[r²SCAN+rVV10 on rescaled PBEsol geometries] hexagonal cobalt (space group P6_3/mmc, #194), decohesion at a (0001) layer of interstitial boron atoms, Γ_B = 4.78 nm⁻² (1 per 4 primitive 2D cells), cell charge q = 0, cleaved between atomic planes spaced by 1.98 Å (remark: not checked against measurements; a lower form of the guests in the crystal wasn't tried): change in relaxed ideal work of fracture per B atom (energy at the new surface minus that in the bulk, negative if embrittling) = -0.01 eV, relative change in relaxed work of separation with respect to the pure crystal = -0.1 %, relaxed cleavage energy (sum over both faces) = 5.07 J/m²